Simulation summary

## amorphous InGaZnO4, In atom (bonded to 5 O; 3.95 Å from the defect) at interstitial H (charge +1; as a hydroxyl; nearest metals In at 2.4 Å, In at 2.6 Å, Ga at 2.9 Å, In at 3.0 Å and Ga at 3.1 Å)
HSE06 on r²SCAN geometries results
remark: such values missed their lab check, which had only other elements; a learned potential made the glass
¹¹⁵In C_Q: -182 MHz

## amorphous InGaZnO_x (In/Ga/Zn molar ratio 2/1/1), In atom (bonded to 6 O; to 5 O without the defect; 3.48 Å from the defect) at interstitial H (charge -1; as H on metal; nearest metals In at 1.8 Å, In at 2.3 Å, Zn at 2.4 Å, Zn at 3.0 Å and Zn at 3.1 Å)
HSE06 on r²SCAN geometries results
remark: such values missed their lab check, which had only other elements; a learned potential made the glass; usually not the lowest form at this charge; the sign means little, as η is near 1
¹¹⁵In C_Q: 130 MHz

## amorphous In2O3, In atom (bonded to 6 O; 3.67 Å from the defect) at interstitial H (charge -1; as a hydroxyl; nearest metals In at 2.6 Å, In at 2.7 Å, In at 2.8 Å, In at 2.9 Å and In at 3.0 Å)
LAK on r²SCAN geometries results
remark: such values missed their lab check, which had only other elements; a learned potential made the glass; metals trap two of the electrons, and in HSE06 such forms are almost never as stable as charge +1; includes a lasting rearrangement of the glass; the sign means little, as η is near 1
¹¹⁵In C_Q: -95 MHz

## amorphous In-Ga-Zn oxide (In:Ga:Zn = 2:3:1), In atom (bonded to 6 O at 2.09 to 2.41 Å), defect-free, quenched sample 2
r2SCAN meta-GGA results
remark: such values missed their lab check, which had only other elements; a learned potential made the glass
¹¹⁵In C_Q: -249 MHz
EFG asymmetry parameter η: 0.37

## amorphous In-Ga-Zn oxide (In:Ga:Zn = 4:2:3), In atom (bonded to 6 O at 2.14 to 2.37 Å), defect-free, quenched sample 1
HSE06 on r²SCAN geometries results
remark: such values missed their lab check, which had only other elements; a learned potential made the glass
¹¹⁵In C_Q: 184 MHz

## amorphous InGaZnO_x (In/Ga/Zn molar ratio 10/1/1), In atom (bonded to 6 O; 2.75 Å from the defect) at interstitial H (charge -1; as a hydroxyl; nearest metals Ga at 2.4 Å, In at 2.4 Å, Zn at 2.6 Å, In at 2.8 Å and In at 3.1 Å)
LAK on r²SCAN geometries results
remark: such values missed their lab check, which had only other elements; a learned potential made the glass; metals trap two of the electrons, and in HSE06 such forms are almost never as stable as charge +1; includes a lasting rearrangement of the glass
¹¹⁵In C_Q: 248 MHz

## amorphous In-Ga-Zn oxide (In:Ga:Zn = 3:1:2), In atom (with a share of the trapped electrons; neighbours O at 2.12, 2.16, 2.25, 2.25 and 2.26 Å; nearest metal In at 2.82 Å; 2.38 Å from the defect) at an O vacancy holding one H (charge -1; as H on metal; the missing O was bonded to 3 In and 1 Zn; nearest metals Zn at 1.7 Å, In at 2.1 Å, In at 2.4 Å, In at 2.5 Å and In at 3.5 Å)
HSE06 on r²SCAN geometries results
remark: such values missed their lab check, which had only other elements; a learned potential made the glass; it may ionize in a larger cell; metals trap two of the electrons, and in HSE06 such forms are almost never as stable as charge +1
¹¹⁵In C_Q: 185 MHz
EFG asymmetry parameter η: 0.78